First-principles data

DFT (PBEsol) run on BeHg3S2Se2 (R3m) finished: bulk modulus = 59 GPa
PET-OMAD-S (machine-learned potential) run on Li3MoO3H3 (R3) finished: volume = 9.8 Å³/atom
DFT (PBEsol) run on InAl2NSb2 (Cm) finished: volume = 22.2 Å³/atom
PET-OMAD-S (machine-learned potential) run on Zn2PSb3 (Cmc21) (remark: without LO-TO splitting) finished: highest zone-center phonon = 304 cm-1